Crystal & Space group & Theory & Offset of the smallest direct gap above the band gap calculated with PBEsol-1/2 [eV] \\
\hline
cubic Na3SbSe4 & I-43m & PBEsol-1/2 & 0.00 \\